Simulation summary

gallium vanadium carbide (GaVC₂) (P6₃mc), (112̄0) slab, 8.2 Å thick film by PET-MAD-S 1.6 (machine-learned potential) => specific surface energy 1.89 J m-2
3R-copper indium oxide(101̄0) surface, 5.8 Å thick film by PET-OMAD-S (machine-learned potential) => specific surface energy 1.32 J m-2
intermetallic FeCo₂(112̄0) surface (P3̄m1), 3.7 Å thick film by PBEsol => specific surface energy 2.80 J m-2
Cd5HgS6 (Cm), (010) surface, 6.3 Å film by PET-MAD-S 1.6+D3(BJ) (machine-learned potential) => specific surface energy 0.61 J m-2